Simulation summary

[r2SCAN meta-GGA] ZrMnSi [Pnma]: 1D u_rms(Zr) at 0 K = 0.034 angstrom, 1D u_rms(Mn) at 0 K = 0.040 angstrom, 1D u_rms(Si) at 0 K = 0.046 angstrom
[r2SCAN meta-GGA] Fe2TiSi [Fm-3m], at 600 K: heat-carrier mean free path (median) = 24 nm, median phonon group velocity (heat-carrying modes) = 3.6 km s⁻¹, median heat-carrier lifetime = 8.0 ps